Calculated properties

HISS gives a vanadium-for-hafnium substitution in zircon-type HfSiO4 (overall spin moment 1 μB when the defect charge is 0, 2 μB when it is -1) (remark: this method missed its lab check) a (0/−) level relative to the valence band maximum of 2.62 eV and a (0/−) level's depth below the conduction band minimum of 5.59 eV.
G₀W₀@r2SCAN + r2SCAN relaxation energies predicts that the platinum interstitial in normal spinel MgAl2O4 (remark: a lower state may be missing; spin-orbit coupling matters here, and is left out; less sure for a partly filled d or f shell; the host's gap may be too narrow; the guest may have taken a host atom's site; not converged with the cell's size; not checked against measurements) has a (0/2−) level relative to the valence band maximum of 6.59 eV.
RPBE//rev-vdW-DF2 predicts that Cl transfer to the surface (SiHCl3* → SiHCl2* + Cl*) on the Si-terminated TaSi2(10-12) slab with a preadsorbed I layer of 6.5 atoms nm⁻² (surface cell area 1.53 nm²) (remark: the surface itself rearranges; the layer rearranges into a higher form than its reference, and a lower one may exist; the search may have missed a lower arrangement of the layer) has a transition-state energy relative to the gas-phase reactant of 4.05 eV.
r2SCAN ΔSCF on r2SCAN+rVV10 geometries predicts that a Si atom (bonded to 2 H and 2 Cl, and to O of the surface) of intact adsorbed SiH2Cl2 on (0001) face of wurtzite-structure ZnO after hydroxylation, carrying 5.6 OH bridges per nm² (surface coverage 0.92 nm⁻²) (remark: not checked against measurements; the slab has an unscreened polarization field; at best metastable, as a reacted form is lower; a bond of the surface opens) has a Si 2p3/2 core-level shift relative to Si bonded to 2 H and 2 Cl in gas-phase SiH2Cl2 of -3.54 eV, a Si 2p3/2 core-level shift in the initial-state approximation, referenced to Si with 2 H and 2 Cl bonded neighbours in gaseous SiH2Cl2 of -1.95 eV and a final-state term of ΔE_B(Si 2p3/2) relative to Si coordinated to 2 H and 2 Cl in gaseous SiH2Cl2 of -1.59 eV.
r²SCAN predicts that interstitially incorporated Ta in amorphous Ti38B25N37 (inserted into the largest voids, then relaxed, average over sites) (remark: a learned potential made the glass) has a Ta Bader charge in the transition state for the lowest-barrier migration hop of 1.49 e, an atomic volume of Ta from Bader analysis, saddle point of the easiest hop of 14.0 Å³, a magnetic moment on Ta at the transition state for the lowest-energy-barrier hop of 0 μB and a nearest-neighbour distance of Ta at the saddle point of the lowest-barrier hop of 2.03 Å.
LDA predicts that GaN (wurtzite), Zn content 16.7% and Si content 16.7% of cation sites ((0001) film, +2% biaxial strain, Ga32Zn8Si8N48 SQS cell, homogeneous polarization switching via the h-BN-like structure) (remark: the same calculation in r2SCAN+rVV10 missed its lab check; real films switch at far lower fields) has an intrinsic switching field from the maximum slope of the energy path, forward of 39.4 MV/cm and an intrinsic E_c from the steepest slope of the path (backward) of 39.4 MV/cm.
LAK on r2SCAN geometries predicts that a Zn atom (bonded to 3 O; to 4 O without the defect; 2.72 Å from the defect) at an O vacancy (charge +2; the missing O was bonded to 3 Ga and 1 Zn; nearest metals Ga at 2.4 Å, Ga at 2.4 Å, Ga at 2.5 Å, Zn at 2.7 Å and Zn at 3.0 Å) in amorphous Ga-Zn oxide (Ga:Zn = 2:1) (remark: such values missed their lab check; a learned potential made the glass; includes a lasting rearrangement of the glass) has a zinc-67 quadrupolar coupling C_Q of 60.4 MHz.
RPBE//rev-vdW-DF2 predicts that NH2 adsorbed on Mo(110) precovered with 1.1 PhMe per nm² (1.75 nm² cell) (remark: the same calculation in rev-vdW-DF2 missed its lab check on clean surfaces) has a formation energy (reference species: NH3(g), H2(g)) of -0.66 eV.
r2SCAN ΔSCF on r2SCAN+rVV10 geometries predicts that a Si atom (bonded to 3 Cl and Si) of intact adsorbed Si2Cl6 on β-Si3N4(0001) surface with 6.0 OH and 6.0 NH groups per nm² (surface coverage 0.67 nm⁻²) (remark: not checked against measurements; the surface is metastable, as it has a lower form; partly dissociated, with a bond stretched by over 18%; a bond of the surface opens) has a Si 2p3/2 CLS vs. the Si site with 3 Cl and one Si as bonded neighbors in gas-phase Si2Cl6 of -1.08 eV, an initial-state contribution to the Si 2p3/2 core-level shift relative to Si bonded to 3 Cl and Si in gas-phase Si2Cl6 of -0.20 eV and a core-hole screening contribution to the Si 2p3/2 binding energy shift with respect to Si bound to 3 Cl and another Si in gaseous Si2Cl6 of -0.88 eV.
r2SCAN+rVV10 gives the reaction F* + SiMe3* → SiMe3F (ligand's removal by a reducing agent's fragment; following SiMe3F → SiMe3* + F*; the grafted Si is bonded to one Pt of the surface) on bare Pt(111) (1.07 nm² cell) (remark: its electronic state is in doubt) a Bader atomic charge Q(Si) of the reacting atom in the transition-state structure of 2.79 e and a Bader atomic charge Q(F) of the reacting atom in the transition-state structure of -0.72 e.
PBEsol predicts that the band of the antisymmetric Si-O stretch of OH bonded to Si (mixed with the bend of OH bonded to Si; 2 modes per cell) at the reacting site before the step O-H* + HfCl4 → O-HfCl3* + HCl on α-quartz SiO2(0001) with 9.7 geminal silanols per nm² (cell area 1.4 nm²) (remark: such values missed their lab check in r2SCAN+rVV10) has a harmonic freq. (intensity-weighted avg.) of 948 cm⁻¹.
LAK on r2SCAN geometries gives an H atom (of a hydroxyl; nearest O at 0.973 and 1.93 Å; its O has Ga at 1.92 Å (which has 5 O), Ga at 1.92 Å (5 O)) at an O vacancy holding two H (charge +2; as one H on metal and a hydroxyl; the missing O was bonded to 2 Ga and 1 Zn; nearest metals Ga at 1.8 Å, Ga at 1.9 Å, Zn at 2.6 Å, Ga at 2.9 Å and Ga at 3.7 Å) in amorphous phase of In-Ga-Zn-O with 1:4:1 cation stoichiometry (remark: such values missed their lab check, which had only other elements; a learned potential made the glass) a ²H NMR quadrupolar coupling parameter C_Q of 0.260 MHz and a η (EFG) of 0.08.
r2SCAN+rVV10 predicts that one Kr atom in organosilicate glass (SiCOH) with CH3/Si = 1 (Si22C22O33H66 model) (at the TS, bottleneck of one cell, d(center–nearest atom) = 1.75 Å in the unperturbed host, guest–host d_min = 2.79 Å for Kr···H) (remark: the glass is a bond-switching model; the barrier is only a lower bound for its path; one of the path's saddles is unconfirmed, so the barrier may be too low) has a guest harm. vib. freq. (highest, glass fixed) of 90 cm⁻¹ and a harmonic wavenumber ν̃ of the 2nd highest guest mode in a rigid glass matrix of 80 cm⁻¹.
HISS gives a zinc-for-germanium substitution in rutile GeO2 (P4_2/mnm) (overall spin moment 3 μB when the defect charge is +1, 2 μB when it is 0) a total mass-weighted distortion ΔQ (+1/0) of 1.12 amu^½ Å and a maximum ionic displacement between the +1 and 0 charge states of 0.06 Å.
HSE06 on r2SCAN geometries predicts that the recoil ejection of HfF from the surface of bare m-HfO2(-111) surface with HF added (3.1 per nm²) (outward momentum normal to the surface imparted to the entire HfF moiety, attached via 5 Hf–O bonds with its Hf lying 2.23 Å beneath the topmost atom, 1.31 nm² simulation cell, 0 K) (remark: not checked against measurements) has a neutral HfF removal energy at frozen geometry of 20.11 eV.
rev-vdW-DF2 on r2SCAN+rVV10 geometries predicts that the reaction Zn-O + NH3 → Zn-NH2 + H-O of one molecule with one Zn-O bond in vitreous InGaZnO4 (at one 1.97 Å bond picked for a low transition state, with the attacked Zn bonded to 5 O, and the leaving O to 2 Zn, 1 Ga and 1 In at angles of 91°, 104° and 148° to the bond) (remark: barely checked against measurements; a learned potential made the glass; other bonds change too; probably about 0.2 eV too low, to judge by coupled cluster on molecules; the search is unsure in glasses with a metal; the attacked bond doesn't fully break; includes a lasting rearrangement of the glass; a higher saddle may lie on the way) has a transition-state energy relative to the gas-phase molecule and pristine glass of 0.23 eV.
r2SCAN with semicore states gives an O atom (bonded to 3 In at 2.03 to 2.10 Å) in amorphous InGaO_x (In/Ga = 2/1) (pristine, quenched model 4) (remark: such values missed their lab check; a learned potential made the glass) a C_Q(¹⁷O) of 4.99 MHz.
r2SCAN ΔSCF gives the O atom (of those within 4 Å) whose 1s level changes most at interstitial H (charge -1) in amorphous Ga-Zn oxide (Ga:Zn = 1:1) (remark: not checked against measurements; a learned potential made the glass; without the cell's charged background, about 0.2 eV higher per unit of positive charge; some sites aren't minima in HSE06; some sites include a lasting rearrangement of the glass; most sites probably have a lower form) a mean O 1s core-level binding-energy shift over 34 sites (relative to the O mean in the defect-free film) of -0.39 eV, a shift in O 1s core-electron binding energy (ΔCEBE) from the O average of the film without defects, minimum of 34 sites of -1.37 eV, an O 1s core-level binding energy shift relative to the O average in the defect-free film (maximum over 34 sites) of 0.59 eV, an average O 1s BE shift for the 9 sites with 2 Ga and 1 Zn nearest neighbors (vs. the O mean in the defect-free film) of -0.42 eV, an average O 1s BE shift for the 6 sites with 2 Ga and 2 Zn nearest neighbors (vs. the O mean in the defect-free film) of -0.30 eV and an average O 1s BE shift for the 8 sites with 1 Ga and 2 Zn nearest neighbors (vs. the O mean in the defect-free film) of -0.72 eV.
HSE06 predicts that a magnesium-for-indium substitution adjacent to an indium vacancy in bixbyite In2O3 (Ia-3) (first In site 6-coordinate by O, mean 2.18 Å, second In site 6-coordinate by O, mean 2.19 Å, spin-only moments 4 μB (charge +2) and 3 μB (charge +1)) (remark: the same atoms are lower as another defect; such values missed their lab check) has an effective phonon energy ħΩ in charge state +2, along the +2/+1 configuration coordinate of 26 meV, an energy released on relaxing charge state +1 from the equilibrium geometry of charge state +2 to its own of 1.06 eV, a Huang–Rhys factor S for relaxation in charge state +1 from the geometry of charge state +2 of 31, an effective phonon energy ħΩ in charge state +1, along the +2/+1 configuration coordinate of 30 meV and a FWHM at 0 K of the luminescence from electron capture by a centre of charge +2 of 0.46 eV.
ωB97M-V/SMD//B3LYP-D4 predicts that the intermediate in the aqueous oxidation of the Si-Si bond of SiH(SiH3)(OH)-SiH3 (a cluster model of silicon) by peracetic acid with HF (3 further explicit waters, etchant at 1 mol/L, its parts already together, multistep oxidation; at this point: adduct) has a Si-Si WBO (bond to leaving group) of 0.96, an IAO atomic charge at the Si centre of 0.66 e and a partial charge on the leaving silicon from intrinsic atomic orbital analysis of 0.37 e.
r2SCAN+rVV10 gives wurtzite GaN with Ca on 8.33% of the cation sites and Nb on 4.17% of the cation sites (stress-free, one quasi-random Ga42Ca4Nb2N48 cell, uniform polarization reversal through the layered hexagonal structure) an average displacement of the anions with respect to the cations of 1.258 Å and a path-averaged dynamical charge of the anion of -2.98 e.
PBE0-D3(BJ)/SMD//B3LYP-D4 with no outer waters predicts that the aqueous conversion of [TiO(C2H3NO2)(OH)2]²⁻ (distorted square pyramidal, singlet, ligand bound by 1 O on N and 1 carbonyl O) to [Ti(C2H3NO2)(OH)4]²⁻ (octahedral, singlet, ligand bound by 1 O on N and 1 carbonyl O) (balanced by liquid water; ligand, in any protonation state: acetohydroxamate) (remark: not checked against measurements) has a ΔG° at 25 °C of 15.8 kJ mol⁻¹.
HSE06 gives a Si vacancy near the interface of Al2O3 on Si(001) (1.8 Å into the Si from interface 2, the lower (001) face of Si against Al2O3, at a site bonded to 4 Si) (remark: one site in one model; the carrier is trapped on other atoms nearby) a spin-only total magnetic moment of the supercell, charge state -2 of 0.00 μB and a shortest Si-Si distance across the vacancy in charge state -2 of 2.27 Å.
r2SCAN on r2SCAN+rVV10 geometries gives reacted GaMe3 (split into C2H6Ga (on Ge) and CH3 (on Ge)) on Ge(100)-(2×1), with one H on each dimer atom (coverage 0.78 per nm²) (remark: other products may be lower) a ΔE_vac relative to the adsorbate-free surface of -0.39 eV.
HISS gives a Si dangling bond (backed by three O) near the interface of SiO2 on Si0.5Ge0.5(001) strained to Si (3.6 Å into the amorphous SiO2 from interface 2, total charge 0, reaction: Si• + HF → Si-F + H) (remark: one path at one site in one model; not checked against measurements) an E(separated products) − E(separated reactants) of -1.14 eV.
PBEsol on HSE06 geometries gives S on Si's site in zinc-blende SiGe (F-43m) (an ordered alloy, charge +1, spin 1/2, about Td symmetry, nucleus: Si with 4 Ge at 2.40 to 2.41 Å, 5.97 Å from the atom with the most spin, mean of 12 alike) a site spin magnetisation (Voronoi-cell integration) of 0.008 electrons.
r2SCAN on HSE06 geometries predicts that a beryllium-for-aluminum substitution adjacent to a zirconium-for-aluminum substitution in w-AlN (charge +1, spin 1/2, about C1 symmetry, nucleus: N with 4 Al at 1.89 to 1.90 Å, 2.87 Å from the atom with the most spin) (remark: in a test radical the isotropic part was over 25% off the all-electron value) has an isotropic ¹⁴N hfcc of 4.79 MHz and a ¹⁴N dipolar HFCC A_dip (A∥ = A_iso + 2A_dip) of 2.93 MHz.
rev-vdW-DF2 gives gaseous MgC17H33NO3 in the saturated vapor over solid Mg2(thd)2(dmamp)2 (molecular crystal, space group P-1, Z = 1 in the primitive cell) (remark: this method missed its lab check on differences between like compounds; melting and decomposition are ignored; this method overstates metal-organics' vapor pressures, on average over tenfold; a very soft mode may overstate the entropy and pressure; this functional's sublimation energies depend on the pseudopotentials) an equilibrium mole fraction at the temperature corresponding to a vapor pressure of 1 mmHg of 1.3e-06.
LC-ωPBE-D3(BJ)/SMD//B3LYP-D4 gives the aqueous cleavage of the Si-O bond of Si(OH)3-OC2H5 (a cluster model of deposited SiO2) by HF with H3O⁺ (3 further explicit waters, etchant at 1 mol/L, its parts already together, associative path) (remark: this method missed its lab check; the change with temperature is unreliable) a per-bond log10 TST rate (rate in s⁻¹) for 1 M preassociated etchant at T = 80 °C of 1.6.
PBEsol gives N on B's site next to a vacancy of B in h-BN (P63/mmc) (at the measured lattice, charge 0, Cs symmetry) a minimum N-N bond distance at the defect site of 1.242 Å.
RPBE//rev-vdW-DF2 predicts that Al(CH3)3 on the (0001) surface of ruthenium precovered with 5.9 chlorine atoms per nm² (surface cell area 1.02 nm²) (remark: the same calculation in rev-vdW-DF2 missed its lab check on clean surfaces) has an adsorption energy E_ads (negative = bound) of 0.53 eV.
r2SCAN on r2SCAN+rVV10 geometries predicts that one He atom in vitreous CaMgSi2O6 (most stable location in one simulation box, center-to-nearest-atom distance in undisturbed glass: 2.6 Å, shortest contact: He···O 2.63 Å) (remark: not checked against measurements; a learned potential made the glass) has an energy of solution from the gas phase (negative if energetically favourable) of 0.15 eV.